Calculated properties

Within DFT-r2SCAN, NaCaSbO4 [P21/c] is found to have a shear elastic modulus of 43 GPa and a Young's modulus of 108 GPa.
CsYAc2Sb2Te2 [R-3m] was studied in r2SCAN+rVV10, where its shear elastic modulus equals 22 GPa and its Young's modulus equals 56 GPa.
Within r2SCAN+rVV10, ordered Ba0.625Sr0.375CaSi [Pm] is found to have a shear elastic modulus of 22 GPa.
Within DFT-r2SCAN, MoAl3 [Immm] is found to have a shear elastic modulus of 97 GPa and a Young's modulus of 239 GPa.